Computed values

formula & symmetry & system & theory & remark & result \\
\hline
NaCsTe & P4/nmm & Te_{i} defect & DD-RSH-CAM & further charges may be stable & (0/−2) level relative to the valence band maximum 2.84 eV; (0/−2) level's depth below the conduction band minimum 0.97 eV \\
β-silicon nitride & P6_3/m & Au_{i} defect & r²SCAN with HSE06 band edges & - & (+1/0) level relative to the valence band maximum 3.18 eV; (+1/0) level's depth below the conduction band minimum 2.59 eV; (0/−1) level relative to the valence band maximum 3.39 eV; (0/−1) level's depth below the conduction band minimum 2.38 eV \\
ordered Mg0.5Cd0.5SnAs2 & I-4 & V_{As} defect & r²SCAN+rVV10 with HSE06 band edges & further charges may be stable & (0/−1) level relative to the valence band maximum 0.57 eV; (0/−1) level's depth below the conduction band minimum 0.27 eV \\
rock-salt strontia & - & Cl_{O} defect & HSE06 & - & (+1/0) level relative to the valence band maximum 4.77 eV; (+1/0) level's depth below the conduction band minimum 0.02 eV \\
B1 magnesia & - & Li_{Mg}–B_{Mg} & PBE0 & at or just beyond a band edge in HSE06 & (−1/−2) level relative to the valence band maximum 6.94 eV; (−1/−2) level's depth below the conduction band minimum 0.34 eV \\
InCdAgS3 & Cm & F_{S} defect, site at 0.5 0 0.25, multiplicity 2, Wyckoff letter a & HSE06 & - & (+1/0) level relative to the valence band maximum 1.23 eV; (+1/0) level's depth below the conduction band minimum 0.02 eV \\
ordered AgAlTe1.5S0.5 & C2 & V_{S} defect & HSE06 & - & (+2/0) level relative to the valence band maximum 0.36 eV; (+2/0) level's depth below the conduction band minimum 1.80 eV; (0/−1) level relative to the valence band maximum 1.61 eV; (0/−1) level's depth below the conduction band minimum 0.54 eV; (−1/−2) level relative to the valence band maximum 2.00 eV; (−1/−2) level's depth below the conduction band minimum 0.16 eV \\
hexagonal-diamond germanium & - & H_{i} defect & r²SCAN with HSE06 band edges & further charges may be stable & (+1/−1) level relative to the valence band maximum 0.08 eV; (+1/−1) level's depth below the conduction band minimum 0.31 eV \\
C & Fd-3m & Na on C's site & r²SCAN with HSE06 band edges & - & (−1/−2) level relative to the valence band maximum 4.20 eV; (−1/−2) level's depth below the conduction band minimum 1.10 eV; (−2/−3) level relative to the valence band maximum 4.91 eV; (−2/−3) level's depth below the conduction band minimum 0.39 eV \\
B-type Sc2O3 & C2/m & interstitial O & HSE06 & further charges may be stable & (+2/0) level relative to the valence band maximum 0.91 eV; (+2/0) level's depth below the conduction band minimum 4.31 eV; (0/−2) level relative to the valence band maximum 2.41 eV; (0/−2) level's depth below the conduction band minimum 2.82 eV \\
HgLiCsTe2 & I-4m2 & V_{Te} defect & HSE06 & further charges may be stable & (+2/0) level relative to the valence band maximum 0.73 eV; (+2/0) level's depth below the conduction band minimum 0.77 eV; (0/−2) level relative to the valence band maximum 1.40 eV; (0/−2) level's depth below the conduction band minimum 0.11 eV \\
LiCa2C3H & P4/mbm & V_{Li} defect & DD-RSH-CAM & - & (0/−1) level relative to the valence band maximum 0.00 eV; (0/−1) level's depth below the conduction band minimum 2.33 eV \\
sapphire (aluminium oxide) & - & V_{Al}–Si_{Al} & HSE06 & Si_Al–v_Al can rearrange into a lower defect & (+1/0) level relative to the valence band maximum 1.18 eV; (+1/0) level's depth below the conduction band minimum 6.92 eV; (0/−1) level relative to the valence band maximum 1.34 eV; (0/−1) level's depth below the conduction band minimum 6.77 eV; (−1/−2) level relative to the valence band maximum 1.65 eV; (−1/−2) level's depth below the conduction band minimum 6.46 eV \\
CuSrTeF & P4/nmm & Li_{Sr} defect & HSE06 & - & (0/−1) level relative to the valence band maximum 0.08 eV; (0/−1) level's depth below the conduction band minimum 2.46 eV \\
Bi2TbO4Br & P4/mmm & F_{O} defect & r²SCAN with HSE06 band edges & 4f levels left out & (+1/0) level relative to the valence band maximum 2.27 eV; (+1/0) level's depth below the conduction band minimum 0.01 eV \\
HgCd2Se2S & Cmc21 & F on S's site & HSE06 & - & (+1/0) level relative to the valence band maximum 1.20 eV; (+1/0) level's depth below the conduction band minimum 0.00 eV \\
rock-salt lead(II) telluride & Fm-3m & Pb_{i} defect & r²SCAN+rVV10 with HSE06 band edges & further charges may be stable & (+2/0) level relative to the valence band maximum 0.99 eV; (+2/0) level's depth below the conduction band minimum 0.16 eV \\
ordered Ba0.5Ca0.5O & Pnma & Ce_{Ca} defect & HSE06 & further charges may be stable & (+2/+1) level relative to the valence band maximum 2.20 eV; (+2/+1) level's depth below the conduction band minimum 2.07 eV; (+1/0) level relative to the valence band maximum 4.03 eV; (+1/0) level's depth below the conduction band minimum 0.24 eV \\
GaNi2Ti2Sb & I-42d & Se_{Sb} defect & HSE06 & further charges may be stable & (+1/0) level relative to the valence band maximum 0.70 eV; (+1/0) level's depth below the conduction band minimum 0.01 eV \\
erbium pyrogermanate (Er2Ge2O7) & - & Er on Ge's site & r²SCAN with HSE06 band edges & further charges may be stable; 4f levels left out & (0/−1) level relative to the valence band maximum 2.16 eV; (0/−1) level's depth below the conduction band minimum 3.62 eV \\
HfS2 & R-3m & interstitial Hf & HSE06 & - & (+4/+3) level relative to the valence band maximum 1.11 eV; (+4/+3) level's depth below the conduction band minimum 0.67 eV \\
BaSnP2O8 & C2/m & H_{i} defect & HSE06 & - & (+1/−1) level relative to the valence band maximum 4.46 eV; (+1/−1) level's depth below the conduction band minimum 1.48 eV \\
Sn2InBi3Se8 & C2/m & Zr_{Bi} defect, site at 0 0 0, multiplicity 2, Wyckoff letter a & HSE06 & - & (+1/0) level relative to the valence band maximum 0.65 eV; (+1/0) level's depth below the conduction band minimum 0.00 eV \\
monoclinic HfO2 & P21/c & Al on Hf's site next to Sn on Hf's site & PBE0 & - & (0/−1) level relative to the valence band maximum 1.20 eV; (−1/−3) level relative to the valence band maximum 4.86 eV \\